Calculations on ZnC2O4 [P21/c] with HSE06 yield a calculated E_g (direct) of 5.18 eV.

Calculations on KNb3O8 [Cmcm] with r²SCAN yield a shear modulus G of 26 GPa and a Young's modulus E of 68 GPa.

With r2SCAN+rVV10, we obtain for a (101)-oriented surface of monoclinic strontium aluminum arsenide (Sr3Al2As4) [C2/c] a valence band maximum below the vacuum level of 4.04 eV.

With AMSET without the carriers' screening of phonons (r2SCAN's bands fitted to HSE06's, with spin-orbit coupling), we obtain for chalcopyrite CuAlS2 [I-42d] a Fröhlich scattering fraction for electrons in the impurity-free crystal at 600 K of 95 %, a best-to-worst-axis S²σ ratio at 600 K from AMSET, at the electron concentration that maximizes the best-axis S²σ of 1.2, an AMSET power factor at 600 K and optimal electron doping along the most favourable axis of 26.2 μW/(cm K²), an AMSET n-type conductivity at 600 K for n = 10¹⁹ cm⁻³ of 66 S/cm and an electron mobility at n = 10¹⁹ cm⁻³ and 600 K (AMSET) of 41 cm2/V·s.

With HSE06, we obtain for tetragonal silver mercury aluminum sulfide (AgHg2AlS4) [I-42m] (temperature: 300) a HSE06 BTE lattice thermal conductivity κ_L in the best-conducting direction at 300 K of 0.90 W/m-K, a direction-averaged LTC in the isotopically pure limit at 300 K (phonon BTE at the HSE06 level) of 0.85 W/m-K, a relative contribution of four-phonon processes to the scattering of heat-carrying modes at 300 K, from the Boltzmann transport equation with HSE06 of 34.9 %, a thermal-conductivity-weighted median phonon mean free path at 300 K from HSE06 BTE calculations of 55.6 nm, an aa component of the lattice thermal conductivity tensor at 300 K (phonon Boltzmann equation, DFT-HSE06) of 0.90 W/m-K and a κ_ph,b (300 K, HSE06 BTE) of 0.90 W/m-K.

Calculations on orthorhombic thallium copper zirconium sulfide (TlCuZrS3) [Cmcm] with r²SCAN yield a calculated density of 5.81 g cm⁻³, an E_hull (compound itself excluded from the hull) of -29 meV/atom and an E_coh of 4.59 eV per atom.

Calculations on In2SiTe6 [C2/c] with DD-RSH-CAM with spin-orbit coupling yield a calculated bandgap difference (lowest direct − fundamental, DD-RSH-CAM) of 0.12 eV.

Calculations on orthorhombic terbium tungsten carbide (TbWC2) [Pnma] with r²SCAN yield a volume of 13.1 Å3/atom.

With r²SCAN, we obtain for tetragonal Cd4TeSe2S [I-42m] an electron-phonon coupling strength calculated with r2SCAN at a hole concentration of 0.05 per atom of 0.186, a r2SCAN logarithmically averaged phonon energy ħω_log at a doping of 0.05 holes per atom of 6.8 meV, a T_c (anisotropic, r2SCAN, 0.05 holes/atom) of 0.0 K and a r2SCAN-calculated critical temperature for superconductivity at a hole doping level of 0.05 per atom of 0.0 K.

Calculations on Nb2PtTe6 [C2/m] with r2SCAN+D4 yield a magnetic moment of 0.00 μ_B/atom.

Calculations on monoclinic dysprosium pyrogermanate [C2/m] with HSE06 (remark: 4f levels left out) yield a calculated E_g (direct) of 5.85 eV and a calculated band-gap energy (incl. SOC) of 5.85 eV.

With r²SCAN, we obtain for Hf5Ge3 [P63/mcm] a ΔE_f of -0.75 eV per atom.

Calculations on tetragonal magnesium beryllium selenide (MgBeSe2) [I-42d] with HSE06 yield a HSE06 BTE lattice thermal conductivity κ_L in the best-conducting direction at 300 K of 20.08 W/m-K.

Calculations on Ru3GaGe2 [P-3m1] with r²SCAN yield a lowest principal value of ρ_e-ph at 300 K from the r2SCAN functional of 8.49 micro-ohm cm, a r2SCAN electrical resistivity anisotropy ratio (max/min) of 1.15, a phonon-limited resistivity at 77 K from the Ziman formula (r2SCAN) of 1.68 micro-ohm cm, a phonon-limited temperature coefficient of resistivity α (r2SCAN, 300 K) of 0.352 % per K, a Drude relaxation time at 300 K (r2SCAN) of 12.6 fs and a r2SCAN plasma frequency of 6.61 eV.

With r²SCAN, we obtain for tetragonal Th5BS4 [I4/m] a calculated bandgap energy of 0.00 eV.

With HSE06, we obtain for calcium ferrite-type CaAl2O4 [Pnma] a ΔE_f of -3.12 eV per atom. In experiments on CaAl2O4 (P21/c), the formation enthalpy is -2326.3 kJ/mol, or -3.4444 eV/atom (298.15 K).